{"compound": "rhombohedral scandium aluminum nitride ScAl5N6", "space_group": "R3", "system": "S_N center (site 4 of 4), 1 in 12", "method": "vdW-DF2", "remark": "doubtful: the moment doesn't fit the electron count, so bands are partly filled on this k-mesh", "calculated largest gap near E_F [eV]": 3.653, "calculated gap between the highest occupied and lowest unoccupied levels [eV]": 0.000}
{"compound": "zirconium titanium selenide Zr2TiSe6", "system": "nanosheet", "method": "RPBE", "electron affinity (EA) [eV]": 5.16}
{"compound": "zinc blende FeN (110) surface", "space_group": "F-43m", "system": "10.3 Å film", "method": "GGA-PBEsol", "remark": "doubtful", "work function [eV]": 5.22}
{"compound": "monoclinic Bi3 Sb1 Se3 Te3", "space_group": "Pm", "system": "nanosheet, 1 layer", "method": "PBE+D3(BJ)", "electron affinity (EA) [eV]": 4.72}
{"compound": "hexagonal La2O3", "space_group": "P-3m1", "system": "(0001) surface, 12.4 Å film", "method": "revPBE", "electron affinity (EA) [eV]": 1.43, "lab value": "La2O3 (P-3m1): electron affinity = 1.9 eV"}
{"compound": "CaF2-type NiSi2 (111) surface", "system": "6.2 Å film", "method": "GGA-PBE", "work function [eV]": 4.52, "lab value": "NiSi2 (Fm-3m): work function = 5.03 eV"}
{"compound": "trigonal ordered CdS0.5Se0.5 (11-20) surface", "space_group": "P3m1", "system": "8.6 Å film", "method": "GGA-PBE", "electron affinity (EA) [eV]": 4.31}
{"compound": "NaLiY2O4", "space_group": "P21", "system": "neutral O vacancy (site 1 of 4), 32-atom cell", "method": "GGA-PBEsol", "calculated largest gap near E_F [eV]": 2.629, "calculated gap between the highest occupied and lowest unoccupied levels [eV]": 1.342}
{"compound": "monoclinic ordered Cd0.25Hg0.75Se0.25Te0.75", "space_group": "Cm", "method": "PET-OMat-S+D3(BJ) (machine-learned potential)", "compression modulus [GPa]": 39}
{"compound": "rhombohedral lithium hafnium oxide Li8HfO6", "space_group": "R-3", "system": "N_O center, 16.7% N", "method": "GGA-PBE", "net spin magnetic moment per cell [μ_B]": 1, "max. atomic spin moment m_s [μ_B]": 0.505}
{"compound": "orthorhombic As2 Ge1 K2", "space_group": "Ibam", "method": "HSE06@PBE", "calculated largest gap near E_F [eV]": 1.559, "calculated gap between the highest occupied and lowest unoccupied levels [eV]": 1.559}
{"compound": "triclinic Se7 Ta1 Te1 V1", "space_group": "P1", "method": "GGA-PBEsol", "magnetic moment per atom [μB/atom]": 0.04}